Crystal & Case & Method & Remark & Result \\
\hline
gas-phase reaction Ge(iBu)4 → GeH(iBu)3 + Me2C=CH2 & - & r²SCAN-D4//PBE0-D3(BJ) & not checked against measurements & ΔH^‡(298 K), single step 330.8 kJ mol⁻¹ \\
the gas-phase protolysis WCl5 + HI → WCl4I + HCl & - & ωB97M-V//ωB97X-D3(BJ) & this method missed its lab check on activation energies; strong spin-orbit coupling is left out & enthalpy of activation at 298 K (doublet pathway, from separated reactants) 20.8 kJ mol⁻¹ \\
gas-phase oxidative addition of H2O to Pt(CH3)2 to form PtH(CH3)2(OH) & - & r²SCAN-D4//ωB97X-D3(BJ) & the same calculation in ωB97M-V missed its lab check on activation energies & H(TS) − H(separated reactants) at 298 K on the singlet (S = 0) surface 46.9 kJ mol⁻¹ \\
gas-phase reaction Sc(acac)3 → Sc(CH3C(O)CHC(CH2)O)(acac) + Hacac & Hacac: acetylacetone (enol), acac: acetylacetonate & PBE0-D3(BJ)//ωB97M-V & the same calculation in ωB97M-V missed its lab check on main-group barriers; the saddle lies below the separated products & ΔH‡_298 (single step) 170.2 kJ mol⁻¹ \\
the gas-phase oxidative addition CoCp(CO) + CH3OH → CoH(CH3O)Cp(CO) & - & r²SCAN-D4//ωB97X-D3(BJ) & the same calculation in ωB97M-V missed its lab check on activation energies & enthalpy of activation at 298 K (triplet pathway, from separated reactants) 96.2 kJ mol⁻¹ \\
gas-phase reaction Zr(OMe)3(OtBu) → Zr(OH)(OMe)3 + Me2C=CH2 & - & ωB97M-V//PBE0-D3(BJ) & not checked against measurements & ΔH^‡(298 K), single step 254.3 kJ mol⁻¹; Δ‡G (one step, 298 K, 1 bar) 253 kJ mol⁻¹; Δ‡G (one step, 500 K, 1 bar) 252 kJ mol⁻¹; Δ‡G (one step, 700 K, 1 bar) 251 kJ mol⁻¹ \\
gas-phase reaction Bi(OtBu)3 + H2O → Bi(OH)(OtBu)2 + tBuOH & - & PBE0-D3(BJ) & not checked against measurements; the barrier from the reactants' complex may be much higher & single-step enthalpy barrier at 298 K from separated reactants 13.8 kJ mol⁻¹; entropy of the transition state relative to the separated reactants at 298 K and 1 bar, single step -169 J/(mol K) \\
gas-phase reaction InI3 + H2S → InI2(SH) + HI & - & ωB97M-V//PBE0-D3(BJ) & not checked against measurements; the saddle lies below the separated products; the barrier from the reactants' complex may be much higher & single-step enthalpy barrier at 298 K from separated reactants 35.1 kJ mol⁻¹; Gibbs free energy of activation at 298 K and 1 bar (one step, relative to separated reactants) 77 kJ mol⁻¹; Gibbs free energy of activation at 500 K and 1 bar (one step, relative to separated reactants) 106 kJ mol⁻¹; Gibbs free energy of activation at 700 K and 1 bar (one step, relative to separated reactants) 135 kJ mol⁻¹ \\
gas-phase conversion of MoOCl3 to MoO(SiH3)Cl2 via silylation by SiH4 with release of HCl & - & ωB97M-V//ωB97X-D3(BJ) & not checked against measurements & enthalpy of activation at 298 K (doublet pathway, from separated reactants) 107.2 kJ mol⁻¹ \\
reaction of SiH(CH3)3 with HCOOH to form SiH(CH3)2(OCHO) and CH4 in the gas phase & - & PW6B95-D3(BJ)//ωB97X-D3(BJ) & the same calculation in ωB97M-V missed its lab check on activation energies & H(TS) − H(separated reactants) at 298 K on the singlet (S = 0) surface 155.0 kJ mol⁻¹ \\
gas-phase abstraction Ru(C6H6)(chd) + NH2 → Ru(cyclo[CH2CHCHCHCHCH])(C6H6) + NH3 & chd: 1,3-cyclohexadiene & ωB97M-V//ωB97X-D3(BJ) & this method missed its lab check on activation energies & enthalpy of activation at 298 K (doublet pathway, from separated reactants) 11.4 kJ mol⁻¹ \\
gas-phase reaction Co(acac)2 → Co(acac)(CH3) + CH3C(O)CHCO & acac: acetylacetonate & ωB97M(2)//PBE0-D3(BJ) & the same calculation in ωB97M-V missed its lab check on main-group barriers; the saddle lies below the separated products; a bond opens before this saddle, over an unknown barrier & ΔH‡_298 (single step) 246.8 kJ mol⁻¹ \\